Compound, Symmetry, Case, Theory, Remark, "Overall reaction energy, normalized per atom removed [eV]"
SnF4(001), -, "reaction Sn* + 4 F* + 4 HCl(g) → Sn vacancy + SnCl4(g) + 4 HF(g) at a top Sn atom (originally bonded to 6 F), 1.65 nm² cell", HSE06-D3(BJ)//r²SCAN+rVV10, r2SCAN+rVV10 missed its lab check on which materials etch, 2.21
surface-chlorinated monoclinic HfO2(-111) (Cl coverage: 9.2 atoms/nm²), -, "reaction Hf* + 4 Cl* + H2(g) → Hf vacancy + HfHCl3(g) + HCl(g) at a top Hf atom (originally bonded to 4 O and 3 Cl), surface area of 1.31 nm² per cell", rev-vdW-DF2//r²SCAN+rVV10, r2SCAN+rVV10 missed its lab check on which materials etch; includes the strain of a crowded layer; may include a rearrangement of the surface, 2.75
MgCl2(s), R-3m, etch reaction MgCl2(s) + 2 iPrOH(g) → Mg(OiPr)2(g) + 2 HCl(g), rev-vdW-DF2//r²SCAN+rVV10, only r2SCAN+rVV10 has a lab check's verdict, 4.02
"In2O3(111) (bixbyite, Ia-3, fluorinated surface, 3.4 F/nm²)", -, "reaction In* + 3 F* + 3 SiBr4(g) → In vacancy + InBr3(g) + 3 SiFBr3(g) at a top In atom (originally bonded to 3 O and 3 F), surface area of 1.78 nm² per cell", RPBE//r²SCAN+rVV10, r2SCAN+rVV10 missed its lab check on which materials etch, 0.19
LaF3(s), P-3c1, etch reaction LaF3(s) + 3 HNMe2(g) → La(NMe2)3(g) + 3 HF(g), r²SCAN+rVV10, -, 9.14
CuCl2(s), C2/m, etch reaction CuCl2(s) + Hacac(g) → CuCl(acac)(g) + HCl(g), r²SCAN+rVV10, -, 1.53
β-ZrF4(100), -, "reaction Zr* + 4 F* + 4 SiH4(g) → Zr vacancy + ZrH4(g) + 4 SiH3F(g) at a top Zr atom (originally bonded to 6 F), 1.54 nm² cell", HSE06-D3(BJ)//r²SCAN+rVV10, r2SCAN+rVV10 missed its lab check on which materials etch, 8.04
fluorine-terminated m-HfO2(-111) with a F surface density of 18.3 nm⁻², -, "reaction Hf* + 4 F* + 4 CH3OH(g) → Hf vacancy + Hf(OCH3)4(g) + 4 HF(g) at a top Hf atom (originally bonded to already come out onto the surface, 6.3 Å from its site, and has 6 F), 1.31 nm² supercell with the surface rebuilt", HSE06-D3(BJ)//r²SCAN+rVV10, "r2SCAN+rVV10 missed its lab check on which materials etch; the surface has many rebuilt forms, and lower ones may exist; the surface is metastable, as it has a lower form", 4.34
HfF4(100) with one added HfF4 unit, -, "reaction Hf* + 4 F* + 3 HBr(g) → HfFBr3(g) + 3 HF(g) at the added Hf atom (originally bonded to 6 F), 1.52 nm² cell", HSE06-D3(BJ)//r²SCAN+rVV10, r2SCAN+rVV10 missed its lab check on which materials etch, 2.01
CaF2(111) slab, -, "reaction Ca* + 2 F* + Al(CH3)3(g) → Ca vacancy + CaF(CH3)(g) + AlF(CH3)2(g) at a top Ca atom (originally bonded to 7 F), surface area of 1.52 nm² per cell", ωB97M-V//r²SCAN+rVV10, r2SCAN+rVV10 missed its lab check on which materials etch, 7.20
bulk ZrF4, C2/c, etch reaction ZrF4(s) + CO(g) → ZrF4(CO)(g), rev-vdW-DF2//r²SCAN+rVV10, only r2SCAN+rVV10 has a lab check's verdict, 1.62
Y2O3(s), Ia-3, etch reaction 1/2 Y2O3(s) + 3 HCl(g) + TMEDA(g) → YCl3(TMEDA)(g) + 1.5 H2O(g) (TMEDA = tetramethylethylenediamine), HSE06-D3(BJ)//r²SCAN+rVV10, only r2SCAN+rVV10 has a lab check's verdict, -1.22
LiF(100), -, "reaction Li* + F* + Hhfac(g) → Li vacancy + Li(hfac)(g) + HF(g) at a top Li atom (originally bonded to 5 F), 1.18 nm² cell", RPBE//r²SCAN+rVV10, r2SCAN+rVV10 missed its lab check on which materials etch, 2.22
fluorinated β-Ga2O3 (010) surface with an F coverage of 11.6 nm⁻², -, "reaction Ga* + 3 F* + 2 SiBr4(g) → Ga vacancy + GaFBr2(g) + 2 SiFBr3(g) at a top Ga atom (originally bonded to 3 F and 2 O), surface area of 1.37 nm² per cell", r²SCAN+rVV10, "this method missed its lab check on which materials etch; the surface is metastable, as it has a lower form", 2.79
fluorinated α-Al2O3 (0001) surface with an F coverage of 15.3 nm⁻², -, "reaction Al* + 3 F* + SiCl4(g) → Al vacancy + AlF2Cl(g) + SiFCl3(g) at a top Al atom (originally bonded to 3 O and 3 F), surface area of 1.37 nm² per cell", RPBE//r²SCAN+rVV10, r2SCAN+rVV10 missed its lab check on which materials etch, 2.18
α-AlF3(01-12) with one extra AlF3 formula unit, -, "reaction Al* + 3 F* + CH3SH(g) → AlF2(SCH3)(g) + HF(g) at the added Al atom (originally bonded to 5 F), surface area of 1.92 nm² per cell", RPBE//r²SCAN+rVV10, r2SCAN+rVV10 missed its lab check on which materials etch, 2.49
ScF3(100) at its fivefold site, -, "reaction Sc* + 3 F* + 2 HNMe2(g) → Sc vacancy + ScF(NMe2)2(g) + 2 HF(g) at a top Sc atom (originally bonded to 5 F), 1.62 nm² cell", rev-vdW-DF2//r²SCAN+rVV10, r2SCAN+rVV10 missed its lab check on which materials etch; the vacancy's form may be peculiar to r2SCAN+rVV10, 7.54
NiCl2(10-14) slab, -, "reaction Ni* + 2 Cl* + 2 THF(g) → Ni vacancy + NiCl2(THF)2(g) at a top Ni atom (originally bonded to 5 Cl), surface area of 1.44 nm² per cell", RPBE//r²SCAN+rVV10, not checked against measurements, 0.87
MgF2(110) slab, -, "reaction Mg* + 2 F* + 2 Hacac(g) → Mg vacancy + Mg(acac)2(g) + 2 HF(g) at a top Mg atom (originally bonded to 5 F), surface area of 1.58 nm² per cell", RPBE//r²SCAN+rVV10, r2SCAN+rVV10 missed its lab check on which materials etch, 3.16
fluorine-terminated m-ZrO2(-111) with a F surface density of 18.0 nm⁻², -, "reaction Zr* + 4 F* + HBr(g) → Zr vacancy + ZrF3Br(g) + HF(g) at a top Zr atom (originally bonded to already come out onto the surface, 6.4 Å from its site, and has 6 F), 1.33 nm² supercell with the surface rebuilt", RPBE//r²SCAN+rVV10, "r2SCAN+rVV10 missed its lab check on which materials etch; the surface has many rebuilt forms, and lower ones may exist; the surface is metastable, as it has a lower form", 1.13
GaF3(s), R-3c, etch reaction GaF3(s) + 3 HNMe2(g) → Ga(NMe2)3(g) + 3 HF(g), rev-vdW-DF2//r²SCAN+rVV10, only r2SCAN+rVV10 has a lab check's verdict, 3.59
InF3(01-12) slab, -, "reaction In* + 3 F* + 2 HCl(g) → In vacancy + InFCl2(g) + 2 HF(g) at a top In atom (originally bonded to 6 F), surface area of 1.17 nm² per cell", r²SCAN+rVV10, this method missed its lab check on which materials etch, 3.82
ZnF2(110) + 1 ZnF2 unit, -, "reaction Zn* + 2 F* + 2 CH4(g) → Zn(CH3)2(g) + 2 HF(g) at the added Zn atom (originally bonded to 5 F), surface area of 1.65 nm² per cell", ωB97M-V//r²SCAN+rVV10, r2SCAN+rVV10 missed its lab check on which materials etch, 4.10
YF3(s), Pnma, etch reaction YF3(s) + 3 H2(g) → YH3(g) + 3 HF(g), RPBE//r²SCAN+rVV10, only r2SCAN+rVV10 has a lab check's verdict, 9.73